We ran r2SCAN on TiZnGaAl (Pmmm) and found that its E_form is -0.42 eV per atom. We ran r2SCAN on TiPt5P (P4/mmm) and found that its E_form is -0.73 eV per atom. When TlFe2AuCl8 (P-1) is calculated with r2SCAN+U+rVV10, the E_form is -0.90 eV per atom. When PtCrSe4 (C2/m) is calculated with r2SCAN+rVV10, the E_form is -0.53 eV per atom. We ran r2SCAN+rVV10 on SrTe3S6 (Cmc2_1) and found that its E_form is -0.44 eV per atom. When Fr2Gd6N2Te7 (C2/m) is calculated with r2SCAN+rVV10, the E_form is -1.72 eV per atom. We ran r2SCAN on V3RuRh6 (P2_1/m) and found that its E_form is -0.36 eV per atom. We ran r2SCAN+U on CsCu3Zn2V2O10Cl (C2) and found that its E_form is -1.73 eV per atom. When ditungsten pentoxide (Cmmm) is calculated with r2SCAN+U, the E_form is -2.06 eV per atom. In the lab, W2O5 (phase not stated) shows a formation enthalpy of -337.9 kcal/mol (298 K). When AcOs2Si2 (I4/mmm) is calculated with r2SCAN, the E_form is -0.69 eV per atom. When LaMg2Si2 (I4/mmm) is calculated with r2SCAN, the E_form is -0.51 eV per atom. We ran r2SCAN+U on NaPuO(PO4) (C2/c) and found that its E_form is -2.89 eV per atom. When Li2Ga3SbO8 (R-3m) is calculated with r2SCAN, the E_form is -2.03 eV per atom. When BaNi4As2 (Cmmm) is calculated with r2SCAN, the E_form is -0.48 eV per atom. When Ti6GaC (R-3) is calculated with r2SCAN, the E_form is -0.38 eV per atom. We ran r2SCAN+rVV10 on EuGa2Se2S2 (Cccm) and found that its E_form is -1.27 eV per atom. We ran r2SCAN+rVV10 on Tl3ScSb2S6 (C2/m) and found that its E_form is -0.79 eV per atom. We ran r2SCAN on TaNb2MoCo2 (Fmm2) and found that its E_form is -0.07 eV per atom. We ran r2SCAN on LiMg2TcN4 (Pmn2_1) and found that its E_form is -0.70 eV per atom. When ordered Cs2Sn0.5Ge0.5S3 (Cm) is calculated with r2SCAN+rVV10, the E_form is -1.16 eV per atom. When Cs2NaAlBi2 (Ibam) is calculated with r2SCAN+rVV10, the E_form is -0.53 eV per atom. We ran r2SCAN on V3MoFe2 (Cmmm) and found that its E_form is -0.07 eV per atom. When Cm2SiI2 (P-3m1) is calculated with r2SCAN+rVV10, the E_form is -1.18 eV per atom. We ran r2SCAN+rVV10 on Ca4BiAsN (I4mm) and found that its E_form is -1.17 eV per atom.